Simulation summary

Calculations on a neutral Al-on-Ga antisite in Ga2AlAs3 [Cm] (vs. pure elements, 30 atoms/cell) with PET-OMat-S (machine-learned potential) yield a defect formation energy of -0.30 eV.
Calculations on a neutral Ga vacancy (site 1 of 3) in InGaN2 [P3m1] (36-atom cell, from the pure elements) with GGA-PBEsol yield a defect formation energy of 7.22 eV.